{"compound": "WMoMn4", "space_group": "F-43m", "method": "r2SCAN with spin–orbit coupling", "orbital contribution to the Mn magnetic moment with spins oriented along the a axis [μ_B]": 0.021, "m_orb(Mn) for M ∥ b [μ_B]": 0.013}
{"compound": "Fe2PdRh", "space_group": "P4/mmm", "method": "r2SCAN with spin–orbit coupling", "orbital magnetic moment of iron with spins along c [μ_B]": 0.059, "orbital magnetic moment of rhodium with spins along c [μ_B]": 0.067, "orbital magnetic moment of palladium with spins along c [μ_B]": 0.038, "orbital contribution to the Fe magnetic moment with spins oriented along the a axis [μ_B]": 0.064, "orbital contribution to the Rh magnetic moment with spins oriented along the a axis [μ_B]": 0.063, "orbital contribution to the Pd magnetic moment with spins oriented along the a axis [μ_B]": 0.037}